Simulation summary

Within DFT-PBEsol, Mo2SiP (#31) is found to have a room-temperature resistivity of 45.6 μΩ·cm.
Mo3W (Pm-3n) (on the lattice of Ta3W) was studied in DFT-PBEsol, where its room-temperature resistivity equals 27.3 μΩ·cm.
Ti3TaIr2 (#65) was studied in DFT-PBEsol, where its room-temperature resistivity equals 19.4 μΩ·cm.
Within DFT-PBEsol, Zr2WTa3 (R-3m) is found to have a room-temperature resistivity of 48.8 μΩ·cm.
TiVB4 (#191) was studied in DFT-PBEsol, where its room-temperature resistivity equals 7.5 μΩ·cm.
Within DFT-r2SCAN, Sr2AuCu (#225) is found to have a room-temperature resistivity of 15.8 μΩ·cm.
HfNi6Sn (#123) was studied in DFT-PBEsol, where its room-temperature resistivity equals 18.1 μΩ·cm.
Within DFT-r2SCAN, Nb2WMo4 (R3m) is found to have a room-temperature resistivity of 5.9 μΩ·cm.
Ir4CuAl3 (#123) was studied in DFT-PBEsol, where its room-temperature resistivity equals 8.3 μΩ·cm.
NbVInC (#164) was studied in DFT-PBEsol, where its room-temperature resistivity equals 43.0 μΩ·cm.
Au3In (#25) was studied in DFT-PBEsol, where its room-temperature resistivity equals 10.3 μΩ·cm.
Within DFT-r2SCAN, TaInS2 (#187) (uniaxial strain ∥ [0001]: +2.4%) (remark: doubtful: two programs disagree under PBEsol) is found to have a room-temperature resistivity of 43.0 μΩ·cm.